* NbCd (Pmma), -0.5% biaxial strain in the (001) plane: CHGNet 0.3.0 (machine-learned potential) average volume per atom 19 Å^3/atom
* ZrMoC2 (R-3m), uniaxial strain ∥ [0001]: -3.6%, transverse dimensions constant: DFT (LDA) DOS within ~0.2 eV of E_F 0.332 states/eV per atom, mean Fermi speed 5.067 10⁵ m/s, energy relative to the unstrained structure 26.29 meV/atom, uniaxial tensile stress (negative in compression) -21.49 GPa
* Mg3Cd4HgSe8 (Pm), (010) in-plane biaxial strain of -1%: DFT (LDA) directional harmonic mean hole mass ⟨1/m_h*⟩⁻¹ 0.260 m0, energy relative to the unstrained structure 1.250 meV/atom, mean in-plane stress σ_∥ (positive = tensile) -0.674 GPa
* Li2O (Pn-3m): MACE-MPA-0 (machine-learned potential) (remark: doubtful: the cell is unstable against strain in DFT) elastic constant C11 32.45 GPa, elastic constant C12 41.24 GPa, elastic constant C44 29.45 GPa